NV⁻ in 3C-SiC with side Sn and back Sn at (+1.2, +0.6, 0)% strain, 5.82% ¹³C and 1% ²⁹Si / VASP (HSE06) and PyCCE / isotropic hyperfine coupling of ¹³C at C1: 121 MHz / nuclear memory count per defect centre: 0.708 / Ramsey dephasing time: 1.11 µs
NV⁻ center in diamond with 2.45% ¹³C under (+0.6, +0.6, 0)% strain / r²SCAN with core polarisation / isotropic hyperfine coupling of ¹³C at C1: 143 MHz